Simulation summary

crystal  symmetry  system  functional  result
Hf4ZrSe10  C2/m, #12  -  r2SCAN+D3(BJ)  average layer-to-layer distance 6.191 Å
HfSnS2Se2  P2/m, #10  2D slab, 2-layer-thick film  PBE+D3(BJ)  average nearest-neighbour interatomic distance 2.605 Å; thickness excluding van der Waals radii 9.298 Å; average layer-to-layer distance 6.019 Å
GeC3O8  C2, #5  Ga_C center (site 2 of 2), 1/6 substitution  TPSS  theoretical largest energy gap near the Fermi level 4.425 eV; theoretical ε(lowest unoccupied) − ε(highest occupied) 0.000 eV
Pd (palladium)  Fm-3m, #225  Ru_Pd center, 1/27 substitution  optB86b-vdW  mean density of states in a window of roughly ±0.4 eV centred on E_F 1.594 states/eV per atom
CdI2-type hafnium diselenide  -  2D slab, 2-layer-thick film  HSE06 hybrid DFT  EA 4.9 eV
Pt8GeSi7  Pm, #6  -  r2SCAN meta-GGA  mean atomic volume 15 Å^3/atom
scheelite-type hafnium germanate  -  N_O center, 1/16 substitution  DFT (PBEsol)  unit-cell edge length a 4.868 Å; unit-cell parameter c 10.51 Å; mean separation between the doped site and its nearest neighbour (NN) 1.825 Å; change in average atomic volume 0.836 %
cuprite copper(I) oxide  -  (111)-oriented surface, 4.9-Å-thick slab  MACE-MPA-0 (machine-learned potential)  specific surface energy 0.8 J m⁻²